Simulation summary

formula & case & theory & result \\
\hline
the product complex of the gas-phase ligand exchange GaH2(C2H5) + BH3 → GaH3 + BH2CH2CH3 & singlet & ωB97X-D3(BJ) & scissile Ga–C bond distance 3.38 angstrom; Mayer bond order for the gallium–carbon bond that undergoes cleavage in the reaction 0.00; scissile B–H bond distance 1.31 angstrom; Mayer bond order for the boron–hydrogen bond that undergoes cleavage in the reaction 0.50; d(Ga–H) for the bond formed by the reaction 1.76 angstrom; Mayer bond order of the new Ga–H bond made by the reaction 0.45 \\
activated complex in the gas-phase protolytic reaction between Ga(C2H5)3 and HBr that yields Ga(C2H5)2Br and C2H6 & along the singlet reaction coordinate & ωB97X-D3(BJ) & breaking Ga–C bond length 2.08 angstrom; Mayer bond order of the scissile gallium–carbon bond 0.76; breaking H–Br bond length 1.57 angstrom; Mayer bond order of the scissile hydrogen–bromine bond 0.65; distance between the Ga and Br atoms of the bond being made 2.76 angstrom; Ga–Br Mayer bond order (forming bond) 0.31 \\